{"compound": "hexagonal ScZrN", "space_group": "P-6m2", "method": "HSEsol", "density of states within about 0.2 eV of the Fermi level [states/eV per atom]": 0.214, "shear modulus (Hill average) [GPa]": 77.61, "Young's modulus (Hill average) [GPa]": 195.3, "elastic constant C11 [GPa]": 317.8, "elastic constant C12 [GPa]": 85.88, "elastic constant C13 [GPa]": 44.19}
{"compound": "BaMgAl", "space_group": "I4/mmm", "system": "+1% uniaxial strain along [110]", "method": "r²SCAN+SOC", "density of states within about 0.2 eV of the Fermi level [states/eV per atom]": 0.644, "energy relative to the unstrained cell [meV/atom]": 0.507, "uniaxial stress, positive in tension [GPa]": 0.467}
{"compound": "Na2YSbTe4", "space_group": "P2/m", "method": "revPBE0", "calculated band gap [eV]": 2.06}
{"compound": "tetragonal TiRh4Zn2Ga", "space_group": "P4/mmm", "method": "r2SCAN meta-GGA", "energy of formation [eV per atom]": -0.78}
{"compound": "orthorhombic TiPd martensite", "system": "(100) biaxial strain, ε = +2.4%", "method": "DFT (PBEsol)", "density of states within about 0.2 eV of the Fermi level [states/eV per atom]": 1.226, "mean Fermi velocity [10⁵ m/s]": 2.738, "energy relative to the unstrained cell [meV/atom]": 11.62, "mean in-plane stress, positive in tension [GPa]": 5.336}
{"compound": "V3Zn4", "space_group": "P6/mmm", "method": "DFT-LDA", "energy of formation [eV per atom]": 0.13}
{"compound": "tetragonal AuAlTe2", "space_group": "I-42d", "method": "r2SCAN meta-GGA", "remark": "without LO-TO splitting", "top optical phonon [cm⁻¹]": 310}
{"compound": "CuPt2Zn", "space_group": "I-4m2", "method": "r2SCAN meta-GGA", "resistivity at 300 K [μΩ cm]": 13.7}
{"compound": "rhombohedral In2Al2P3Sb", "space_group": "R3m", "method": "r2SCAN meta-GGA", "mean electron mass [electron masses]": 0.12}
{"compound": "trigonal InB3AsSb3", "space_group": "P3m1", "method": "HSE06 hybrid DFT", "remark": "without LO-TO splitting", "top optical phonon [cm⁻¹]": 679}
{"compound": "FrCs3Br4", "space_group": "Cmmm", "method": "HSE06 hybrid DFT", "energy of formation [eV per atom]": -1.95}
{"compound": "rhombohedral RbLi2YCl6", "space_group": "R-3", "method": "WC", "remark": "doubtful", "mean electron mass [electron masses]": 2.22}